6H-SiC in P6$_{3}$mc by GFN1-xTB (tight binding) -> energy relative to the P3m1 structure 2.01 meV/atom